Hf-Zr-Fe-Ru compound HfZrFeRu (F4̄3m) / r2SCAN / Hf 5d PDOS at E_F (states/eV/Hf atom) 0.26 / Zr 4d PDOS at E_F (states/eV/Zr atom) 0.30 / Fe 3d PDOS at E_F (states/eV/Fe atom) 0.38 / Ru 4d PDOS at E_F (states/eV/Ru atom) 0.22
CoMoO3(SeO3)·H2O (P-1) / r2SCAN+U / average Bader volume per Co atom 9.3 Å3 / average Bader volume per Mo atom 9.1 Å3 / average Bader volume per H atom 1.6 Å3 / average Bader volume per Se atom 15.0 Å3 / average Bader volume per O atom 14.2 Å3
promethium zinc phosphide PmZn₃P₃ (P6₃/mmc) / r2SCAN / ΔE(VB1–VB2) 0.00 eV
titanium selenide Ti₂Se₃ (R3̄c) / r2SCAN / electric field gradient V_zz at Ti -1.43 ×10²¹ V/m² / quadrupole asymmetry parameter for titanium 0.00 / size of the Ti NMR quadrupolar coupling C_Q 8.57 MHz / highest pure quadrupole resonance frequency of titanium 1.84 MHz / electric field gradient V_zz at Se -5.12 ×10²¹ V/m² / quadrupole asymmetry parameter for selenium 0.06
ytterbium platinum silicide YbPt₂Si₂ (I4/mmm) / r2SCAN / wavelength of the reflectance dip 400 nm / minimum reflectance of the dip 31 %
Ti-Co compound Ti₂Co₃ (I4/mmm) / r2SCAN / number of electrons in occupied 3d states per Ti atom 3.0 / Ti 3d-band center vs. E_F (occupied states) -2.37 eV / number of electrons in occupied 3d states per Co atom 7.8 / Co 3d-band center vs. E_F (occupied states) -2.68 eV
yttrium rhodium oxide YRhO₃ (C2/c) / r2SCAN / V/N 12 Å3/atom
La₃CBi (Cmmm) / r2SCAN+rVV10 / free-carrier plasma frequency 2.93 eV / rms electron group velocity at E_F 3.61 ×10⁵ m/s / ρ_0 × λ 22.2 ×10⁻¹⁶ Ω m² / ω_p,min 2.23 eV / ω_p,max 3.25 eV / resistivity × MFP along the best axis 18.5 ×10⁻¹⁶ Ω m²
platinum aluminum silicide Pt₂AlSi (P4mm) / r2SCAN / mean interband ε″ (800–2500 nm) 12
NaB13C2 (Imma) / r2SCAN / nearest-neighbour B–C distance 1.42 Å / distance between nearest boron atoms 1.75 Å / nearest-neighbour Na–B distance 2.45 Å
potassium silver gallium fluoride K₂AgGaF₆ (Fm3̄m) / r2SCAN / ΔE_f -2.7 eV per atom
Cd₃TeS₂ (Fdd2) / r2SCAN+rVV10 shifted to the HSE06 gap / refractive index n along [100] at λ = 589 nm 2.70 / index of refraction along b at a wavelength of 589 nm 2.73 / n (E ∥ c, λ = 589 nm) 2.70
Mg-Ag-Zn compound Mg₆Ag₂Zn (P3̄m1) / r2SCAN / Ag 4d PDOS at E_F (states/eV/Ag atom) 0.026 / Zn 3d PDOS at E_F (states/eV/Zn atom) 0.003
V-Cr-Ir compound V₂CrIr₅ (Pbam) / r2SCAN / calculated energy gap 0.0 eV
Sr2SF2 (P-3m1) / r2SCAN / electron DOS mass m_de 0.55 m0 / effective conduction band density of states (300 K) 1e+19 per cm³ / spacing of the two lowest CBs 1.63 eV / hole effective mass 2.6 m0 / effective hole mass for density of states calculations 6.1 m0 / valence-band effective DOS at room temperature 3.8e+20 per cm³
Sb2Se2S (R3m) / r2SCAN+rVV10 / electron DOS mass m_de 0.30 m0 / effective conduction band density of states (300 K) 4.2e+18 per cm³ / spacing of the two lowest CBs 0.69 eV / hole effective mass 0.53 m0 / effective hole mass for density of states calculations 0.78 m0 / valence-band effective DOS at room temperature 1.7e+19 per cm³